| crystal | symmetry | functional | Bi 6p PDOS per atom integrated over occupied states | band center ε_6p − E_F of occupied Bi states [eV] |
|---|---|---|---|---|
| orthorhombic Sc₃CBi | Cmmm | r²SCAN | 3.9 | -3.48 |